Calculations on the Nb_Hf-Lu_Hf associate in monoclinic HfO₂ (P2₁/c) (charge -1, spin 1/2, about C1 symmetry, nucleus: Hf with 7 O at 2.04 to 2.24 Å, 3.41 Å from the atom with the most spin) with DD-PBE0 on HSE06 geometries yield a net spin on the atom (in its Voronoi cell) of 0.006 electrons.
With HSE06, we obtain for Mg_Si in 3C-SiC (F4̄3m) (3C polytype, charge 0, spin 1, about C3v symmetry, nucleus: Si with 4 C at 1.86 to 1.89 Å, 1.86 Å from the atom with the most spin, mean of 6 alike) a net spin on the atom (in its Voronoi cell) of 0.005 electrons, a net s spin on the atom (in its PAW sphere) of -0.002 electrons, a net p spin on the atom (in its PAW sphere) of -0.003 electrons and a net d spin on the atom (in its PAW sphere) of 0.008 electrons.